Simulation summary

According to DFT (PBEsol), the band of the skeletal bend at C bonded to O and Ru (mixed with the skeletal bend at Ru bonded to seven C and O; the 3rd highest in wavenumber of 3 such; one mode per cell) at the reacting site after the step O-H* + RuCpEt(CO)2 → O-Ru(C5H5)(CO)2* + C2H6 on α-cristobalite SiO2(101) surface with 4.9 single silanol groups per nm² (1.6 nm² per periodic cell) (remark: not checked against measurements; the product may have lower forms) has a per-cell infrared absorption intensity for light polarized normal to the surface of 6.7 km/mol.